First-principles data

With PBEsol+DMFT, we obtain for a tetragonal GdNi₄As₂(100) slab (space group P4₂/mnm) (3.6 Å slab) a largest lasting moment of a d shell in the paramagnet of 0.265 μB, a largest instantaneous moment of a d shell of 1.005 μB and a mass enhancement of the quasiparticles of 1.708.
Calculations on hexagonal VCrIr₆ (space group P6̄m2) with PBEsol+DMFT yield a largest lasting moment of a d shell in the paramagnet of 0.348 μB and a largest instantaneous moment of a d shell of 2.062 μB.
Calculations on an orthorhombic Y₂FeIrGa₄(010) slab (space group Amm2) (8.4 Å slab) with PBEsol+DMFT (remark: not the ground state) yield a largest lasting moment of a d shell in the paramagnet of 2.424 μB and a largest instantaneous moment of a d shell of 2.641 μB.
With PBEsol+DMFT, we obtain for tetragonal MnPd₂Ga (space group I4/mmm) a largest lasting moment of a d shell in the paramagnet of 3.869 μB and a largest instantaneous moment of a d shell of 3.964 μB.
Calculations on CaCo2SiP (space group I4mm) with PBEsol+DMFT yield a largest lasting moment of a d shell in the paramagnet of 0.174 μB and a largest instantaneous moment of a d shell of 1.360 μB.
With PBEsol+DMFT, we obtain for tetragonal Ti₂VCN₂ (space group I4/mmm) a largest lasting moment of a d shell in the paramagnet of 0.310 μB, a largest instantaneous moment of a d shell of 1.789 μB and a mass enhancement of the quasiparticles of 1.296.
Calculations on YRhF6 (space group R-3) with PBEsol+DMFT yield a largest lasting moment of a d shell in the paramagnet of 0.016 μB and a largest instantaneous moment of a d shell of 0.781 μB.
With PBEsol+DMFT, we obtain for monoclinic Mn₄PSbAs₂ (space group Cm) a largest lasting moment of a d shell in the paramagnet of 1.756 μB and a largest instantaneous moment of a d shell of 2.484 μB.
Calculations on a (001) surface slab of Fe₅Co₆Al (approximately 12 Å thick, {110} in cubic notation) with PBEsol+DMFT yield a largest lasting moment of a d shell in the paramagnet of 2.634 μB and a largest instantaneous moment of a d shell of 2.825 μB.
Calculations on the (001) surface of Mo2IrNiGe2 (space group P-4m2) (18.9 Å film) with PBEsol+DMFT yield a largest lasting moment of a d shell in the paramagnet of 0.817 μB, a largest instantaneous moment of a d shell of 1.940 μB and a mass enhancement of the quasiparticles of 1.565.
With PBEsol+DMFT, we obtain for Mg6CoNiO8 (space group P4/mmm) a largest lasting moment of a d shell in the paramagnet of 2.862 μB and a largest instantaneous moment of a d shell of 2.885 μB.
Calculations on rhombohedral HfTaVC₂ (space group R3m) with PBEsol+DMFT yield a largest lasting moment of a d shell in the paramagnet of 0.054 μB, a largest instantaneous moment of a d shell of 1.745 μB and a mass enhancement of the quasiparticles of 1.029.